NaLi11Ag6BiSb5 (P-4m2) was studied in Meep, on r2SCAN with the gap of HSE06 (remark: a lower bound), where its extinction ratio of the wire-grid polariser at a wavelength of 365 nm equals 67.6 dB. Within an index that was given by hand, LiAlSi (F-43m) (gap: HSE06, wavelength: 365, period: 100, width: 30, height: 150) (remark: with an index that was given by hand) is found to have an extinction ratio of the wire-grid polariser at a wavelength of 365 nm of 47.4 dB, a transmittance of the wire-grid polariser at a wavelength of 365 nm of 59 %, a film refractive index at 365 nm of 4.16 and a film k at 365 nm of 3.50. TaRe2B (I-4) was studied in Meep, on r2SCAN, where its extinction ratio of the wire-grid polariser at a wavelength of 365 nm equals 41.0 dB and its transmittance of the wire-grid polariser at a wavelength of 365 nm equals 63 %. FeIrO2 (R-3m) was studied in Meep, on r2SCAN+U, where its extinction ratio of the wire-grid polariser at a wavelength of 365 nm equals 16.4 dB and its transmittance of the wire-grid polariser at a wavelength of 365 nm equals 61 %. ScRhSi (Pnma) (gap: HSE06, wavelength: 365, period: 100, width: 30, height: 150) was studied in Meep, on PBEsol, where its extinction ratio of the wire-grid polariser at a wavelength of 365 nm equals 27.4 dB and its transmittance of the wire-grid polariser at a wavelength of 365 nm equals 65 %. Within Meep, on r2SCAN+U with the gap of HSE06, Ba3Ti3O8 (P-1) is found to have an extinction ratio of the wire-grid polariser at a wavelength of 365 nm of 1.2 dB and a transmittance of the wire-grid polariser at a wavelength of 365 nm of 92 %. Within Meep, on r2SCAN with the gap of HSE06, MgNbVIr3Sb3 (Cm) is found to have an extinction ratio of the wire-grid polariser at a wavelength of 365 nm of 61.8 dB and a transmittance of the wire-grid polariser at a wavelength of 365 nm of 57 %. Within Meep, on r2SCAN with the gap of HSE06, HgGe5Si2SbAs (P3m1) is found to have an extinction ratio of the wire-grid polariser at a wavelength of 365 nm of 46.4 dB and a transmittance of the wire-grid polariser at a wavelength of 365 nm of 57 %. ScHf2Ir2PdBiSb2 (Imm2) was studied in Meep, on r2SCAN with the gap of HSE06, where its extinction ratio of the wire-grid polariser at a wavelength of 365 nm equals 55.6 dB and its transmittance of the wire-grid polariser at a wavelength of 365 nm equals 59 %. ScMgRhSn (F-43m) (gap: HSE06, wavelength: 365, period: 100, width: 35, height: 150) was studied in Meep, on r2SCAN with the gap of HSE06, where its extinction ratio of the wire-grid polariser at a wavelength of 365 nm equals 54.0 dB and its transmittance of the wire-grid polariser at a wavelength of 365 nm equals 45 %. Within Meep, on r2SCAN, Ti3Re2FeO (Fd-3m) is found to have an extinction ratio of the wire-grid polariser at a wavelength of 365 nm of 37.1 dB and a transmittance of the wire-grid polariser at a wavelength of 365 nm of 67 %. Within Meep, on r2SCAN with the gap of HSE06, Li6Cd5SnSb4 (I-4) (gap: HSE06, wavelength: 365, period: 100, width: 30, height: 150) is found to have an extinction ratio of the wire-grid polariser at a wavelength of 365 nm of 58.1 dB and a transmittance of the wire-grid polariser at a wavelength of 365 nm of 59 %. Within Meep, on r2SCAN+rVV10 with the gap of HSE06, Sc2SnSe4 (Pnma) is found to have an extinction ratio of the wire-grid polariser at a wavelength of 365 nm of 47.8 dB and a transmittance of the wire-grid polariser at a wavelength of 365 nm of 57 %. Ru2Os4Ir (P63/mmc) (gap: HSE06, wavelength: 365, period: 100, width: 30, height: 75) was studied in Meep, on r2SCAN, where its extinction ratio of the wire-grid polariser at a wavelength of 365 nm equals 21.3 dB and its transmittance of the wire-grid polariser at a wavelength of 365 nm equals 83 %. Ba3LaPd3Si20 (Pm-3n) was studied in Meep, on r2SCAN, where its extinction ratio of the wire-grid polariser at a wavelength of 365 nm equals 39.9 dB and its transmittance of the wire-grid polariser at a wavelength of 365 nm equals 63 %. Within Meep, on r2SCAN with the gap of HSE06, TlPb2LaSnSe4S (R3m) (gap: HSE06, wavelength: 365, period: 100, width: 30, height: 100) is found to have an extinction ratio of the wire-grid polariser at a wavelength of 365 nm of 35.3 dB and a transmittance of the wire-grid polariser at a wavelength of 365 nm of 71 %.